Calculations on Ca1 La3 O12 V4 (space group Pm) with r²SCAN yield a density ρ of 6.06 g/cm³, an energy relative to competing phases of 0 meV/atom, an atomisation energy per atom of 6.56 eV atom⁻¹ and a Fermi-level density of states of 0.21 per eV per atom.
Calculations on Ni1 Sc3 Si6 (space group Immm) (NM calculation) with r²SCAN yield a density ρ of 3.72 g/cm³, an atomisation energy per atom of 5.10 eV atom⁻¹ and a Fermi-level density of states of 0.24 per eV per atom.